Calculated properties

[r2SCAN meta-GGA] spinel ZnGa2O4 (space group Fd-3m), Na substituting for Zn, 1 in 8: total magnetic moment per cell = 1 μ_B, largest local magnetic moment (spin contribution) = 0.080 μ_B
[EV93] alpha-CuInSe2, Co_In, 1 in 10: total magnetic moment per cell = 2.003 μ_B, largest local magnetic moment (spin contribution) = 2.132 μ_B
[DFT (PBEsol)] RhTeBr (space group P3m1), Mn substituting for Rh, 1 in 9: total magnetic moment per cell = 3.998 μ_B, largest local magnetic moment (spin contribution) = 4.272 μ_B
[DFT (PBEsol)] CdCoC2O6 (space group R-3), S substituting for O, 1 in 24: total magnetic moment per cell = 12 μ_B, largest local magnetic moment (spin contribution) = 2.564 μ_B
[MS1] B1 Cu1 S1 Se1 (space group I2_12_12_1), As_S, 1 in 8: total magnetic moment per cell = 1 μ_B, largest local magnetic moment (spin contribution) = 0.179 μ_B
[HSE06 hybrid DFT] Mn2FeWO6 (space group R3), neutral Mn-on-W antisite, 40-atom cell: total magnetic moment per cell = 21 μ_B, largest local magnetic moment (spin contribution) = 4.352 μ_B
[DFT (PBEsol)] Al2 O7 Rb2 Sb2 (space group P-3m1), F_O (5-fold site), 1 in 14: total magnetic moment per cell = 1 μ_B
[DFT-LDA] S5 Se2 Te1 Zn8 (space group P3m1), Te_Zn^0 (site 5 of 8), 48-atom cell: total magnetic moment per cell = 0.000 μ_B, largest local magnetic moment (spin contribution) = 0.000 μ_B